Simulation summary

formula & space group & case & method & remark & result \\
\hline
adatom of H on free-standing monolayer WSe2 (2H) under 2% biaxial compression & - & - & r2SCAN+rVV10 & the same atoms are lower as another defect; not checked against measurements & formation energy when neutral (from H2 gas) 1.98 eV \\
F_O in a-InGaZnO$_4$ & - & original O-site coordination: Ga, Zn and In at 1.82, 2.01 and 2.11 Å, respectively & HISS & a learned potential made the glass; not checked against measurements; one site in one model; one of its charges may have a lower form; the ion has left its site, so it's more like an interstitial near a neutral vacancy; includes a lasting rearrangement of the glass & transition level below conduction band (+1/-1) -0.18 eV \\
sinoite (disilicon dinitride oxide) & - & vanadium substituting for Si, total magnetic moment 0 μB for q = +1 and 1 μB for q = 0 & HISS & such values missed their lab check & vertical emission energy if radiative (electron capture at charge +1) 4.78 eV; vertical photoionization energy (electron release from charge 0) 6.74 eV; vertical emission energy if radiative (hole capture at charge 0) 0.69 eV; vertical photoionization energy (hole release from charge +1) 2.65 eV \\
monoclinic HfO$_2$($\bar{1}$11) after fluorination to a coverage of 18.3 F/nm² & - & one impact of a neutral 25 eV Ar atom, incident at 75° from the normal, on a line that passes 0.66 Å from F 1.8 Å above the top and 1.29 Å from F 1.0 Å above the top, slab at 0 K & r2SCAN molecular dynamics & one trajectory, not a mean & kinetic energy of the atoms that stay (at the run's end, after 240 fs) 3.79 eV; gain in potential energy (at the run's end, after 240 fs) 4.64 eV; energy carried off by the damping that stands for the surrounding solid (at the run's end, after 240 fs) 1.80 eV \\
am-Ta$_2$O$_5$ with a surface OH concentration of 4.7 per nm² & - & Cl atom (in AlCl; bonded to Al) of the adsorbed product of the step O-H* + O-AlMeCl* → (O)2AlCl* + CH4 (earlier: AlMe2Cl monomer binds at O-H and loses Me as CH4), adsorbate coverage of 0.79 per nm² & PBEsol ΔSCF on r2SCAN+rVV10 geometries & not checked against measurements; one small patch, and a learned potential made the glass; the surface is metastable, as it has a lower form; the product may have lower forms & core-level Cl 2p3/2 binding-energy shift (relative to Cl bonded to Al in gaseous AlMe2Cl) -1.18 eV \\
tetragonal (P42/nmc) ZrO$_2$:Y,H with Y at a cation-site fraction of 6.25% and H at an anion-site fraction of 3.12% & - & zero pressure, one Zr$_{30}$Y$_2$O$_{62}$H$_2$ SQS & DFT-LDA & the same calculation in r2SCAN+rVV10 missed its lab check & mean static permittivity (at fixed strain) 36.9; lowest principal static permittivity (at fixed strain) 21.7; middle principal static permittivity (at fixed strain) 43.1; highest principal static permittivity (at fixed strain) 45.8 \\
GaP:Be (F-43m, N_Be = 3.9×10²⁰ cm⁻³, 1.56% of Ga sites) & - & regularly spaced neutral dopants, constrained to the pristine r2SCAN cell, no SO coupling & TASK on r2SCAN geometries & the same calculation in HSE06 missed its lab check & calculated change in the band gap on doping (between the host-like band edges) -0.010 eV \\
Mg diffusion along the coincidence interface of Ir(111) with O-terminated α-quartz SiO2(0001) & - & matched at 13:4 surface cells, rotated by 13.9°, SiO2 strained by -0.4% and -0.4% & RPBE & the same calculation in r2SCAN missed its lab check; an idealized interface; may depend on the cell's width; metastable, as the host can rebuild around the defect; the defect probably lies lower away from the interface & segregation energy from its most stable site in bulk Ir (negative if bound) -2.92 eV \\
amorphous In-Zn oxide (In:Zn = 1:1) & - & In atom (with a share of the trapped electrons; neighbours O at 2.13, 2.15, 2.23 and 2.28 Å; nearest metal Zn at 2.61 Å; 4.44 Å from the defect) at interstitial H (charge -1; as a hydroxyl; nearest metals Zn at 2.3 Å, In at 2.5 Å, Zn at 2.5 Å, Zn at 2.7 Å and In at 3.0 Å) & r2SCAN ΔSCF & not checked against measurements; a learned potential made the glass; it may ionize in a larger cell; metals trap two of the electrons, and in HSE06 such forms are almost never as stable as charge +1; includes a lasting rearrangement of the glass; without the cell's charged background, about 0.2 eV higher per unit of positive charge & core-level In 3d binding-energy shift (relative to its element's mean in the defect-free film) -0.69 eV \\
alpha-aluminum oxide & #167 & Te substituting for O (Te$_\text{O}$), total magnetic moment 0 μB for q = +2 and 1 μB for q = +1 & DD-r2SCAN & - & mass-weighted displacement ΔQ between the charge states (+2/+1) 2.75 amu^½ Å; largest displacement of an atom between the charge states (+2/+1) 0.25 Å \\
H$_3$O⁺-assisted hydrolysis of the Ti–N bond of TiF$_3$-NH$_2$ (a model cluster for the oxidized titanium nitride surface) in water & - & hydrolysis reaction, 3 additional explicit waters, etchant concentration 1 mol/L & DLPNO-CCSD(T)/CBS//B3LYP-D4 plus ωB97M-V/SMD solvation & this method missed its lab check; the change with temperature is unreliable; the metal has fewer neighbors than in many solids, so may react far more easily than its film; the metal may hold too few waters; ωB97M-V's barriers on metals are below measured ones & log10 of the Eyring rate per bond in s⁻¹ (80 °C, 1 mol/L of etchant) 3.5; log10 of the Eyring rate per bond in s⁻¹ (160 °C, 1 mol/L of etchant) 5.4 \\
wurtzite gallium(III) nitride & #186 & Sb substituting for Ga (Sb$_\text{Ga}$), charge state +1, 1 unpaired electron, free-carrier scattering neglected, defect concentration 1×10²⁰ cm⁻³, directionally averaged & PBEsol (partly with r2SCAN force constants) + T-matrix and Boltzmann transport & the same calculation in r2SCAN missed its lab check on dopants that give free carriers; the defect's scattering is probably a little low; leaves out scattering by the defect's spin or reorientation & reduction of the lattice thermal conductivity at 300 K 65 %; added thermal resistivity at 300 K 8.1 m K/kW \\